Calculated properties

amorphous InGaZnO$_{4}$ quenched at 270 K/ps, Zn atom (bonded to 4 O and 1 H; to 4 O without the defect; 1.97 Å from the defect) at interstitial H (charge -1; as H on metal; nearest metals Ga at 1.8 Å, Zn at 1.8 Å, Zn at 2.0 Å, Ga at 2.7 Å and In at 3.5 Å) | HSE06 on r²SCAN geometries (remark: such values missed their lab check; a learned potential made the glass; usually not the lowest form at this charge) | C_Q (e²qQ/h) of ⁶⁷Zn: 7.6 MHz